Computed values

| Compound | Space group | Case | Method | Lowest optical phonon at the zone centre (negative if imaginary) [cm⁻¹] |
|---|---|---|---|---|
| C12H8AgN5O3 | C2 | external pressure of 1 GPa | r²SCAN+D3(BJ) | 22.57 |